Formula  Space group  System  Functional  Remark  Highest phonon wavenumber at q = 0 (without LO–TO splitting) [cm-1]
Sc2PBi  P6_3/mmc  at 2 GPa  LDA  without LO-TO splitting  357
TiHfB2  Amm2  -  SevenNet-l3i5 (machine-learned potential)  without LO-TO splitting  586
Ca2SnF8  C2/m  +0.75% shear strain between [010] and [001]  r2SCAN  without LO-TO splitting  626
Ga2InAsSb2  Imm2  +1.5% uniaxial strain along [001]  PET-MAD-S 1.6 (machine-learned potential)  without LO-TO splitting  230
Sc2IrCu  Fm-3m  +0.8% biaxial strain in the (110) plane  r2SCAN  without LO-TO splitting  270
MgZn4Se2Te3  R3m  +2% uniaxial strain along [1-100], other dimensions held  HSE06  without LO-TO splitting  294
Ca2LaTaO6  R-3  -  SevenNet-0 (machine-learned potential)  without LO-TO splitting  719
La2Rh2AlSi  P4mm  on the lattice of La2Co2AlSi  PET-OMat-S (machine-learned potential)  without LO-TO splitting  342
Mg2Cd3S4Se  R3m  -0.75% biaxial strain in the (10-10) plane  PBEsol  without LO-TO splitting  370
SrCaNb2B8  Immm  -  r2SCAN  without LO-TO splitting  778
Rb2AsCl5  I4mm  -  r2SCAN  without LO-TO splitting  383
PtS2Cl6  P-1  at 8 GPa  rVV10  without LO-TO splitting  463